First-principles data

| formula | space group | case | functional | remark | result |
|---|---|---|---|---|---|
| silicon | Fd$\bar{3}$m, #227 | Al_Si at the ISF on the (111) plane, net charge 0, dopant plus its carrier, as at high doping levels | HSE06 on r2SCAN geometries (VASP) | not checked against measurements; the cell has little or no gap | segregation energy (on the site nearest the fault plane, negative if bound) -0.144 eV |
| silicon carbide | P6$_3$mc, #186 | substitutional Tl on the Si site at the (6,2) double Shockley stacking fault on the (0001) plane, 4H stacking, Zhdanov indices ordered towards the Si face, total charge -1 e | r2SCAN (VASP) | not checked against measurements; uncertain by about 0.01 eV from the potential step across the fault | segregation energy (on the site nearest the fault plane, negative if bound, from the bulk's hexagonal site, from the side of the polar fault on which the guest's energy is lower) 0.210 eV; segregation energy (on the lowest site near the fault, negative if bound, from the bulk's hexagonal site, from the side of the polar fault on which the guest's energy is lower) 0.076 eV |
| iridium | Fm$\bar{3}$m, #225 | cobalt on an iridium site at a coherent twin boundary (CTB) on (111) | PBEsol on r2SCAN geometries | not checked against measurements; this method finds another magnetic state | segregation energy (on the site nearest the fault plane, negative if bound) -0.121 eV |
| cadmium telluride | F$\bar{4}$3m, #216 | calcium on a cadmium site at a coherent twin boundary (CTB) on (111), rotation-type twin, total supercell charge 0 | PBEsol on r2SCAN geometries | not checked against measurements | segregation energy (on the site nearest the fault plane, negative if bound) -0.022 eV; segregation energy (on the lowest site near the fault, negative if bound) -0.024 eV |
| germanium | Fd$\bar{3}$m, #227 | Na interstitial at an extrinsic (111) SF, charge state +1 | HSE06 on r2SCAN geometries (VASP) | not checked against measurements | segregation energy (on the lowest site in or beside the fault, negative if bound) -0.539 eV |
| WSi2 | I4/mmm | As on Si's site at the stacking fault on (110), with a shift of 1/4[1-11] | PBEsol on r2SCAN geometries | not checked against measurements | segregation energy (on the site nearest the fault plane, negative if bound) 0.245 eV; segregation energy (on the lowest site near the fault, negative if bound) 0.034 eV |
| gallium phosphide | F$\bar{4}$3m, #216 | silicon on a phosphorus site at an antiphase domain boundary lying on (110), after shear displacement parallel to the boundary plane, starting from the ideal structure, defect charge q = -1 | HSE06 on r2SCAN geometries (VASP) | not checked against measurements; the reference site may not be converged | segregation energy (on the site nearest the fault plane, negative if bound) -0.518 eV |
| ruthenium | P6$_3$/mmc, #194 | tantalum on a ruthenium site at a coherent twin boundary (CTB) on (10$\bar{1}$1) | DFT (r2SCAN) | not checked against measurements; the reference site may not be converged | segregation energy (on the tighter site in the fault plane, negative if bound) 0.194 eV; segregation energy (on the lowest site near the fault, negative if bound) -0.364 eV |
| single Sn-for-Co substitution 0.9 Å under the mixed Co–Si termination of CoSi(100) | - | Sn moves off-site on relaxation | r2SCAN+rVV10 on rescaled rev-vdW-DF2 geometries | the same calculation in rev-vdW-DF2 missed its lab check on pure metals; the slab may have a lower magnetic state | segregation energy (from the like site 4.3 Å deep, negative if this site is favored) -4.69 eV |
| Au | Fm-3m | Zn on Au's site at the intrinsic stacking fault on (111) | PBEsol on rescaled r2SCAN geometries (VASP) | not checked against measurements | segregation energy (on the site nearest the fault plane, negative if bound) -0.027 eV |
| CdS | P63mc | Cl on S's site at the I2 stacking fault on (0001), charge +1 | DFT (r2SCAN) | not checked against measurements | segregation energy (on the site nearest the fault plane, negative if bound, from the side of the polar fault on which the guest's energy is lower) 0.031 eV; segregation energy (on the lowest site near the fault, negative if bound, from the side of the polar fault on which the guest's energy is lower) 0.003 eV |
| Ta_Si defect 0.6 Å beneath the Ni-terminated (100) surface of δ-Ni$_2$Si | - | lattice constants ordered b < a < c | RPBE on rescaled rev-vdW-DF2 geometries | the same calculation in rev-vdW-DF2 missed its lab check on pure metals; reference state: metastable, as a structure with a displaced host atom lies lower | segregation energy (from the like site 3.5 Å deep, negative if this site is favored) 0.05 eV |
| Cu | Fm-3m | Mn on Cu's site at the extrinsic stacking fault on (111) | DFT (r2SCAN) | not checked against measurements | segregation energy (on the site nearest the fault plane, negative if bound) -0.019 eV |
| substitutional Sb at the Zr site 4.3 Å below the Si-terminated ZrSi$_2$(021) surface | - | axes c < a < b | RPBE on rescaled rev-vdW-DF2 geometries | the same calculation in rev-vdW-DF2 missed its lab check on pure metals; reference state: metastable, as a structure with a displaced host atom lies lower | segregation energy (from the like site 4.6 Å deep, negative if this site is favored) 0.20 eV |
| rhodium aluminide | Pm$\bar{3}$m, #221 | Rh vacancy at the antiphase boundary on (110), fault vector 1/2[1$\bar{1}$1], slid laterally off the ideal configuration | DFT (r2SCAN) | not checked against measurements; the reference site may not be converged | segregation energy (on the site nearest the fault plane, negative if bound) 0.081 eV |
| boron nitride | F$\bar{4}$3m, #216 | Mg_B at the ISF on the (111) plane, charge state -1 | HSE06 on r2SCAN geometries | not checked against measurements | segregation energy (on the site nearest the fault plane, negative if bound, from the side of the polar fault on which the guest's energy is lower) -0.464 eV |